Simulation summary

Calculations on AcAs (actinium arsenide) (Fm-3m) (temperature: 300, bands: hse06, carriers: electrons, doping: 19) with AMSET without the carriers' screening of phonons (r²SCAN's bands fitted to HSE06's, with spin-orbit coupling) yield an electron mobility at 300 K (AMSET) of 216 cm² V⁻¹ s⁻¹, a second-best-axis μ_n at 300 K computed with AMSET of 216 cm² V⁻¹ s⁻¹, a fraction of electron scattering due to polar phonons in the pure crystal at 300 K of 98 %, a 1/τ_POP (electrons, pure crystal, 300 K) of 47.8 per ps, an electron mobility at n = 10¹⁹ cm⁻³ and 300 K (AMSET) of 175 cm² V⁻¹ s⁻¹ and an AMSET n-type conductivity at 300 K for n = 10¹⁹ cm⁻³ of 281 S/cm.
Calculations on rutile germanium oxide (P4_2/mnm) (temperature: 300, bands: hse06, carriers: electrons, doping: 19) with AMSET (r²SCAN's bands fitted to HSE06's, without spin-orbit coupling) yield an electron mobility at 300 K (AMSET) of 371 cm² V⁻¹ s⁻¹, a second-best-axis μ_n at 300 K computed with AMSET of 343 cm² V⁻¹ s⁻¹, a fraction of electron scattering due to polar phonons in the pure crystal at 300 K of 88 %, a 1/τ_POP (electrons, pure crystal, 300 K) of 14.9 per ps, an electron mobility at n = 10¹⁹ cm⁻³ and 300 K (AMSET) of 191 cm² V⁻¹ s⁻¹ and an AMSET n-type conductivity at 300 K for n = 10¹⁹ cm⁻³ of 307 S/cm.
Calculations on In2SbP (I-42d) with AMSET without the carriers' screening of phonons (r²SCAN's bands fitted to HSE06's, with spin-orbit coupling) yield an electron mobility at 300 K (AMSET) of 6151 cm² V⁻¹ s⁻¹, an AMSET-calculated power factor (PF) at 300 K, maximised over electron concentration of 8.1 μW/(cm K²), an AMSET-predicted Seebeck coefficient α at 300 K for 10¹⁹ cm⁻³ electron doping of -47 μV/K, a maximum n-type thermoelectric figure of merit at 300 K for an assumed κ_L of 0.21, a second-best-axis μ_n at 300 K computed with AMSET of 5882 cm² V⁻¹ s⁻¹ and a 1/τ_POP (electrons, pure crystal, 300 K) of 4.7 per ps.
With AMSET without the carriers' screening of phonons (r²SCAN's bands fitted to HSE06's, with spin-orbit coupling), we obtain for RbCu2TaTe4 (rubidium copper tantalum telluride) (Pma2) (temperature: 300, bands: hse06, carriers: electrons, doping: 19) an electron mobility at 300 K (AMSET) of 11 cm² V⁻¹ s⁻¹, a second-best-axis μ_n at 300 K computed with AMSET of 14 cm² V⁻¹ s⁻¹, a fraction of electron scattering due to polar phonons in the pure crystal at 300 K of 98 %, a 1/τ_POP (electrons, pure crystal, 300 K) of 152.1 per ps, an electron mobility at n = 10¹⁹ cm⁻³ and 300 K (AMSET) of 9 cm² V⁻¹ s⁻¹ and an AMSET n-type conductivity at 300 K for n = 10¹⁹ cm⁻³ of 14 S/cm.
With AMSET in r²SCAN with spin-orbit coupling, we obtain for SnWMo2O8 (tin tungsten molybdenum oxide) (Cm) (temperature: 300, carriers: electrons, doping: 19) an electron mobility at 300 K (AMSET) of 6 cm² V⁻¹ s⁻¹, an AMSET-predicted Seebeck coefficient α at 300 K for 10¹⁹ cm⁻³ electron doping of -474 μV/K and an AMSET-calculated power factor (PF) at 300 K, maximised over electron concentration of 10.7 μW/(cm K²).
With AMSET in r²SCAN with spin-orbit coupling, we obtain for ZnGaGeN3 (C222_1) (temperature: 300, carriers: electrons, doping: 19) an electron mobility at 300 K (AMSET) of 1461 cm² V⁻¹ s⁻¹, an AMSET-predicted Seebeck coefficient α at 300 K for 10¹⁹ cm⁻³ electron doping of -102 μV/K and an AMSET-calculated power factor (PF) at 300 K, maximised over electron concentration of 6.2 μW/(cm K²).